Computed values

Calculations on PdNiV$_8$ [#65] with SCAN+rVV10 (remark: doubtful: it includes the strain energy of another functional's geometry) yield a ΔE$_{mix}$ vs. I4/mmm V$_4$Pd and I4/mmm V$_4$Ni of 14.09 meV per atom.